First-principles data

compound & space group & system & method & remark & result \\
\hline
zinc-blende AlAs & F-43m & B migration by the interstitial mechanism, path: the lowest for long-range travel, charge +1 & r²SCAN & a rival form or path lies close; not checked against measurements & activation energy for migration under hydrostatic strain, volume change -1.5% 0.267 eV; activation energy for migration under hydrostatic strain, volume change +1.5% 0.412 eV; minimum hopping barrier among orientations at ε_biaxial = -2% in the (001) plane 0.248 eV; minimum hopping barrier among orientations at ε_biaxial = +2% in the (001) plane 0.421 eV; minimum hopping barrier among orientations at ε = -1% under uniaxial stress σ ∥ [110] 0.335 eV; minimum hopping barrier among orientations at ε = +1% under uniaxial stress σ ∥ [110] 0.384 eV \\
sinoite (disilicon dinitride oxide) & - & migration of the chlorine interstitial, path: the lowest for long-range travel along one line, charge -1 & r²SCAN & not checked against measurements & activation energy for migration under hydrostatic strain, volume change -1.5% 0.636 eV; activation energy for migration under hydrostatic strain, volume change +1.5% 0.582 eV; diffusion barrier at -2% equibiaxial strain in the (001) plane 0.873 eV; diffusion barrier at +2% equibiaxial strain in the (001) plane 0.433 eV; hopping barrier at ε = -1% under uniaxial stress σ ∥ [100] 0.632 eV; hopping barrier at ε = +1% under uniaxial stress σ ∥ [100] 0.588 eV \\